First-principles data

Within r2SCAN+rVV10, Cr5FrTe8 in #12 is found to have a net magnetic moment μ of 1.1 μ_B/atom. C20H24CdCl2N4O10 in #2 was studied in r2SCAN+rVV10, where its formation energy equals -0.2 eV per atom. Within r²SCAN, Mg2Ag3 in C2/m is found to have a C_abs/V of a small sphere in water (400–700 nm) of 18 μm²/μm³ and a C_abs/V of a small sphere in water (700–1350 nm) of 1.4 μm²/μm³. Within r²SCAN, GaCdRbF6 in #74 is found to have a first-neighbor distance r(Ga–F) of 1.87 Å, a first-neighbor distance r(Cd–F) of 2.15 Å and a first-neighbor distance r(Rb–F) of 2.97 Å. ZnPt3Ta2 in #123 was studied in r²SCAN, where its number of 5d electrons per tantalum atom in filled states equals 4.0, its centre of gravity of the occupied Ta 5d states with respect to the Fermi energy equals -2.94 eV, its number of 5d electrons per platinum atom in filled states equals 9.0, its centre of gravity of the occupied Pt 5d states with respect to the Fermi energy equals -4.30 eV, its number of 3d electrons per zinc atom in filled states equals 10 and its centre of gravity of the occupied Zn 3d states with respect to the Fermi energy equals -7.73 eV. Within r²SCAN, SrHF in #129 is found to have an electron effective mass for density of states calculations of 0.68 m_0, a Nc at room temperature of 1.4e+19 cm⁻³, an energy separation to the next conduction band of 2.63 eV, an effective hole mass of 1.2 m_0, a hole DOS effective mass of 1.1 m_0 and a hole effective density of states (Nv) at room temperature of 3.1e+19 cm⁻³. Ti4Ni2Zn5 in P2/m was studied in r²SCAN, where its shortest Ni–Ni distance equals 2.48 Å, its first-neighbor distance r(Ni–Zn) equals 2.50 Å, its shortest Zn–Zn distance equals 2.50 Å and its first-neighbor distance r(Ti–Ni) equals 2.54 Å. Within r2SCAN shifted to the HSE06 gap, Hf2N2Se in P-3m1 is found to have a n(E ⊥ c) at 589 nm of 2.97 and an index of refraction along c at a wavelength of 589 nm of 3.08.